Simulation summary

HSE06 ΔSCF on r²SCAN+rVV10 geometries run on α-cristobalite SiO2(101) surface with 4.9 single silanol groups per nm², C atom (in C4H10AlO3; bonded to 2 H, C and Al; one of 2 alike) of the adsorbed product of the step O-AlEt2* + O3 → O-AlEt(CH2CH2-OOOH)* (earlier: AlEt3 monomer binds at O-H and loses Et as C2H6), coverage 0.61 per nm² (remark: its lab check passed, but had no case like this; the product may have lower forms) finished: C 1s core-level binding energy (CLBE, from the surface's pre-adsorption vacuum level, aligned to one measured peak) = 289.19 eV
HISS run on monoclinic HfO2 (P21/c), interstitial W, net spin 1 μB at charge +3 and 0 μB at charge +2 (remark: such values missed their lab check) finished: vertical optical emission energy, conduction band to defect, charge +3 before capture = 1.83 eV, vertical photoionisation energy for electron release from charge state +2 = 3.67 eV
PBEsol on r²SCAN+rVV10 geometries run on TiO2:Ga,Li (rutile, 1 Ga_Ti + 1 Li_i in 16 f.u.), lowest arrangement found, stress-free, space group Cm, the ideal rutile cell's axes a ≤ b (remark: not checked against measurements; the rutile cell can't hold a distortion that may lower it) finished: average a-axis dynamical effective charge of titanium = 5.71 e, bb component of the Born effective charge tensor averaged over Ti sites = 5.80 e, average c-axis Born charge of titanium = 7.22 e, average a-axis dynamical effective charge of gallium = 4.23 e, bb component of the Born effective charge tensor averaged over Ga sites = 4.03 e, average c-axis Born charge of gallium = 4.05 e
G0W0@ωB97X-D3(BJ)//ωB97X-D3(BJ) run on gaseous W(CO)4(NCMe), name: (acetonitrile)tetracarbonyltungsten (remark: not checked against measurements) finished: negative of the energy of occupied level 19 relative to vacuum, counted from the highest, degenerate levels grouped = 24.4 eV, negative of the energy of occupied level 20 relative to vacuum, counted from the highest, degenerate levels grouped = 28.4 eV, negative of the energy of occupied level 21 relative to vacuum, counted from the highest, degenerate levels grouped = 34.2 eV, negative of the energy of occupied level 22 relative to vacuum, counted from the highest, degenerate levels grouped = 35.2 eV
r²SCAN with a full core hole run on amorphous In-Ga oxide (In:Ga = 2:1), O atom (of a hydroxyl; neighbours In at 2.20 Å (which has 6 O), In at 2.20 Å (7 O), In at 2.48 Å (6 O); H at 0.989 Å; 0.99 Å from the defect) at interstitial H (charge +1; as a hydroxyl; nearest metals In at 2.5 Å, In at 2.6 Å, Ga at 2.6 Å, In at 3.0 Å and In at 3.3 Å) (remark: such values missed their lab check; a learned potential made the glass) finished: change in oxygen K-edge X-ray absorption onset energy from that of the same atom without the defect = 1.89 eV, centre-of-gravity shift of the O K-edge absorption spectrum with respect to the same atom in the defect-free cell = 0.77 eV
transition-state theory on ωB97M-V//r²SCAN+rVV10 with a CCSD(T) cluster correction run on β-Si3N4(0001) with 6.0 surface NH2 and 6.0 surface NH species per square nanometre, reaction N-H* + Sb(OEt)3 → N-Sb(OEt)2* + EtOH (first ligand exchange), 1.50 nm² cell (remark: r2SCAN+rVV10 missed its lab check on barriers) finished: log10 of the rate constant in s⁻¹ from the adsorbed state at 100 °C = 1.1, log10 of the rate constant in s⁻¹ from the adsorbed state at 200 °C = 3.5, log10 of the rate constant in s⁻¹ from the adsorbed state at 300 °C = 5.1, log10 of the rate constant in s⁻¹ from the adsorbed state at 400 °C = 6.2
r²SCAN+rVV10//rev-vdW-DF2 run on N2O adsorbate on Rh(111) precovered with acetylacetonate (acac) at an areal density of 1.9 nm⁻², 1.57 nm² cell, acac: acetylacetonate (remark: the same calculation in rev-vdW-DF2 missed its lab check on clean surfaces; the slab's lower magnetic state isn't used) finished: adsorption energy (negative values indicate binding) = -0.82 eV
rev-vdW-DF2 run on bare hexagonal La2O3(0001), band of the Si-O stretch of O bonded to three La and Si (mixed with the symmetric N-C stretch of CH3 bonded to N; the higher in wavenumber of 2 such; one mode per cell) at the reacting site after the step SiMe3(NMe2) → SiMe3* + NMe2*, 1.2 nm² cell (remark: not checked against measurements; the product may have lower forms) finished: integrated IR absorption intensity per cell, polarised along the surface normal = 91 km/mol
PBEsol on r²SCAN+rVV10 geometries run on slab model of the monoclinic Hf0.5Zr0.5O2 (-111) surface (P21/c, free-standing, 6 cation layers), Hf and Zr in alternate planes, bare, doped with 1 La for Hf and 1 F for O per 44 Å² cell, dopants in the outermost cation layer (remark: not checked against measurements) finished: solution energy of La taking up hexagonal La2O3 and HF and giving off monoclinic HfO2 and H2O = -2.215 eV per La, change in the vacuum level difference across the slab relative to the undoped slab (surface closer to the dopants minus surface farther away) = -0.87 eV
B3LYP-D4/C-PCM run on first transition state of the Si-N bond-breaking wet-etch reaction between aqueous H3PO4 and SiF3-NHSiH3 (SiN_x cluster model), 4 further explicit waters, etchant at 1 mol/L, associative path; at this point: Si-O forms finished: Si(central)–N(leaving) bond length = 1.669 Å, magnitude of the imaginary vibrational frequency = 31 1/cm, bond-forming Si–O distance = 2.685 Å, angle between the forming bond and the leaving-group bond = 79 degrees
rev-vdW-DF2 on r²SCAN+rVV10 geometries run on Y2Si2O7 with an amorphous structure, reaction Si-O + NH3 → Si-NH2 + H-O of one molecule with one Si-O bond, at one 1.61 Å bond picked for a low transition state, with the attacked Si bonded to 4 O, and the leaving O to 1 Si and 2 Y at angles of 120° and 130° to the bond (remark: barely checked against measurements; a learned potential made the glass; other bonds change too; probably about 0.2 eV too low, to judge by coupled cluster on molecules; the search is unsure in glasses with a metal; the attacked bond doesn't fully break; a higher saddle may lie on the way) finished: E(TS) − E(free molecule) − E(empty glass) = 0.78 eV
r²SCAN ΔSCF on HSE06 geometries run on Si3N4/Al0.25Ga0.75N system (polar Al0.25Ga0.75N orientations), Si atom (bonded to 4 N at 1.69 to 1.81 Å; 1.7 Å from the defect's centre; 3.0 Å into the amorphous Si3N4 from the interface at the N face (000-1) of Al0.25Ga0.75N) at an N vacancy (charge +3; 4.0 Å into the amorphous Si3N4 from the interface at the N face (000-1) of Al0.25Ga0.75N) in a stack (remark: atoms' shifts narrowly missed their lab check; one small model of the interface; the frozen core made Si's shifts 12% too large in test molecules) finished: core-level shift (CLS) of Si 2p from its mean binding energy inside the pristine (defect-free) amorphous Si3N4 = 1.10 eV